We ran PBEsol ΔSCF on r²SCAN+rVV10 geometries on a Si atom (bonded to 3 C and N) of intact adsorbed SiMe3(NMe2) on dried a-SiO₂ with strained, exposed Si atoms and 1.4 free OH groups per nm² (surface coverage 0.69 nm⁻²) (remark: not checked against measurements; one small patch, and a learned potential made the glass; the surface is metastable, as it has a lower form) and found that its core-level Si 2p3/2 binding-energy shift (relative to Si bonded to N and 3 C in gaseous SiMe3(NMe2)) is 1.17 eV. We ran PBEsol ΔSCF on r²SCAN+rVV10 geometries on a Si atom (bonded to N and 3 C) of intact adsorbed SiMe3(NMe2) on bare Ir(111) (coverage 0.98 per nm²) (remark: not checked against measurements) and found that its core-level Si 2p3/2 binding-energy shift (relative to Si bonded to N and 3 C in gaseous SiMe3(NMe2), after adding the adsorbate-free surface's work function) is 0.49 eV. We ran r²SCAN ΔSCF on r²SCAN+rVV10 geometries on a Si atom (bonded to O and 3 C) of intact adsorbed SiMe3(OEt) on bare Ru(0001) (coverage 0.99 per nm²) (remark: not checked against measurements; at best metastable, as a reacted form is lower; the hole is probably overscreened in this small cell) and found that its core-level Si 2p3/2 binding-energy shift (relative to Si bonded to O and 3 C in gaseous SiMe3(OEt), after adding the adsorbate-free surface's work function) is 0.16 eV and its final-state (screening) part of the Si 2p3/2 shift (relative to Si bonded to O and 3 C in gaseous SiMe3(OEt), after adding the adsorbate-free surface's work function) is -1.77 eV.